DFT results

[HSE] beta-Ga2O3, S–vacancy defect pair (S_O–V_O), charge +1, spin 1/2, on the O site with 3 Ga at a mean 1.91 Å and the O site with 3 Ga at a mean 1.91 Å, about C1 symmetry, nucleus: Ga with 5 O at 1.93 to 2.09 Å and 1 S at 2.37 Å, 4.5 Å from the atom with the most spin (remark: this charge is never the stable one): ⁶⁹Ga quadrupolar coupling constant C_Q = 6.71 MHz, η = 0.77, Voronoi atomic spin population ρ = 0.017 electrons, local s-channel spin population (PAW-sphere projection) = 0.006 electrons, l = 1 component of the spin population in the atom's PAW sphere = 0.005 electrons, integrated d spin density inside the atomic PAW sphere = 0.002 electrons
[r²SCAN on HSE06 geometries] wurtzite GaN (P6_3mc, no. 186), Fe–P defect pair (Fe_Ga–P_N), charge +1, spin 2, about C3v symmetry, nucleus: Ga with 4 N at 1.96 Å, 5.58 Å from the atom with the most spin (remark: may be spin-contaminated): ⁶⁹Ga quadrupolar coupling constant C_Q = 0.17 MHz, Voronoi atomic spin population ρ = 0.000 electrons